At the EAM (force field) level, Cu6NiPt in P4/mmm shows a mean atomic volume of 12 A^3/atom. At the PET-MAD-S 1.6+D3(BJ) (machine-learned potential) level, Xe in P63/mmc (at 3 GPa) shows a mean atomic volume of 44 A^3/atom.